{"formula": "CuNb8", "sg": "I4/mmm", "xc": "PET-OMat-S (machine-learned potential)", "B0 [GPa]": 170}
{"formula": "Ag3CrS4", "sg": "P-43m", "xc": "GGA-PBEsol", "density ρ [g/cm³]": 4.116, "mean distance to the closest neighbouring atom [Å]": 2.299, "unit-cell edge length a [Å]": 5.880, "mean distance between the sulfur site and the 4 closest atoms [Å]": 2.392}